Rb2CrBr4 in I4/mmm, no. 139 | MACE-MPA-0 (machine-learned potential) | atomic volume 35.3 A^3/atom
ordered Ga0.5Al0.5As0.25P0.5Sb0.25 in Cmm2, no. 35 | HISS | electron effective mass m* 0.22 m_e
SiTe in Fm-3m | DFT-HSE06 | theoretical energy gap 0.00 eV [measured: SiTe (amorphous): optical gap 1.24 eV (mobility edge to mobility edge transition, pump-probe reflectivity)]
Sc3P2Se in Immm, no. 71 | DFT-PBEsol (remark: without LO-TO splitting) | highest optical phonon frequency at Γ 341 cm⁻¹
Ga2O3 in Pbcn, -0.5% biaxial strain in the (010) plane | DSH | theoretical Eg (direct) 5.702 eV [measured: unstrained Ga2O3 (β, C2/m): smallest direct gap 4.9 eV (ARPES)]
Cu2HfTe3 in P21/m, no. 11 | DFT-r2SCAN | formation enthalpy -0.50 eV/atom
AuSnBi in F-43m, no. 216 | DFT-HSE06 | DOS near EF (about ±0.2 eV) 0.319 states/eV per atom | average electron speed at the Fermi level 8.001 10⁵ m/s
TiRu4Al3 in P4/mmm, no. 123 | DFT-r2SCAN | atomic volume 13.5 A^3/atom
ordered Sn0.375Ge0.625 in P-4m2, no. 115, -1.5% biaxial strain in the (110) plane | HISS | strain energy per atom 4.665 meV/atom | average of the two in-plane principal stresses (tension taken as positive) -1.906 GPa
Nb3Co4Cu in I4/mmm, no. 139 | MACE-MPA-0 (machine-learned potential) | C44 97.83 GPa | Voigt-Reuss-Hill Poisson ratio ν_VRH 0.367 | polycrystalline longitudinal elastic wave velocity vl 5.531 km/s | shear sound speed (polycrystalline) 2.537 km/s | elastic-constant Debye temperature TD 357.5 K
CoAl7 in Fm-3m, no. 225, on the lattice of CoPd7 | SOGGA | lowest optical-branch frequency at the BZ center (negative for an imaginary mode) 111.6 cm⁻¹
Cs2NaZnF6 in Fm-3m, at 8 GPa | AM05 | theoretical energy gap 0.00 eV
CGe2Si5 in P3m1, +2.25% shear strain between [11-20] and [1-100] | DFT-r2SCAN | avg. NN distance rNN 2.219 Å | minimum distance from C to its nearest neighbors 2.016 Å | distance from carbon to the furthest atom in its first coordination sphere 2.257 Å
Ti2PtCuAl2 in P-6m2, no. 187 | r2SCAN+SOC | atomic volume 14.9 A^3/atom
MgZrIrRh in F-43m, no. 216, on the lattice of MgTiIrRh | DFT-PBEsol | lowest optical-branch frequency at the BZ center (negative for an imaginary mode) 190.2 cm⁻¹ | electron-phonon coupling constant λ 0.057 | electron MFP at 300 K 47.88 nm
PbSn2SSe2 in P-3m1, no. 164 | optB88-vdW | atomic volume 28.1 A^3/atom